Calculated properties

[rev-vdW-DF2] H abstraction from adsorbed 1,3-CHD by the Cu(111) surface to form cyclo[CH2CHCHCHCHCH]* and H*, chd: 1,3-cyclohexadiene: dTS(C-H), breaking bond = 1.58 Å, imaginary frequency of the transition state (magnitude, rigid slab) = 1042 cm^-1, net adsorbate charge at the transition state from Bader analysis = -0.29 e, E_ZPE(TS) − E_ZPE(IS) = -0.18 eV
[PBEsol + non-self-consistent spin-orbit coupling on rescaled r²SCAN geometries] NbAs in I41md, free-standing 0.68 nm thick (112) film, 6 atomic layers, unlike faces with the top one Nb-terminated, with 3.2 N atoms/nm² adsorbed in an ordered layer on the top face (remark: functionals differ widely on its moments): density of states at the Fermi energy per conductor atom = 0.778 states/(eV atom)